Computed values

SiC in F-43m, extrinsic stacking fault on (111)
functional: HSE06 on r2SCAN geometries
remark: not checked against measurements
fault energy per unit area: -9.9 mJ/m²

InAs in F-43m, coherent twin boundary on (111), rotation twin, n = 2×10²⁰ cm⁻³
functional: r2SCAN
remark: not checked against measurements
fault energy per unit area: 15.6 mJ/m²

GaAs in F-43m, inclusion of four hexagonally stacked layers on (111), both interfaces combined
functional: r2SCAN
remark: not checked against measurements
fault energy per unit area: 109 mJ/m²
unrelaxed fault energy: 112 mJ/m²

Si in Fd-3m, intrinsic stacking fault on (111), in a short supercell
functional: r2SCAN
remark: this method missed its lab check on alloys
fault energy per unit area: 54.6 mJ/m²

AlN in P6_3mc, prismatic stacking fault on (11-20), 1/2[1-101] translation across the fault plane
functional: HSE06 on r2SCAN geometries
remark: not checked against measurements
fault energy per unit area: 1100 mJ/m²

ZnS in F-43m, coherent twin boundary on (111), rotation twin, +2% biaxial in-plane strain (tension positive)
functional: LDA on r2SCAN geometries
remark: not checked against measurements
fault energy per unit area: 11.0 mJ/m²

I2 stacking fault on (0001) in a random wurtzite Ga0.25In0.75N alloy, without solute segregation
functional: PBEsol on r2SCAN geometries
remark: the same calculation in r2SCAN missed its lab check
stacking fault energy (SFE): 65.0 mJ/m²

InP in P63mc, inversion domain boundary of the type IDB* on (10-10)
functional: HSE06 on r2SCAN geometries
remark: not checked against measurements
fault energy per unit area: 166 mJ/m²